Calculated properties

Compound	System	Theory	Theoretical band gap [eV]
stannite CdCu2SiTe4	-1.5% biaxial strain in the (100) plane	r2SCAN	0.72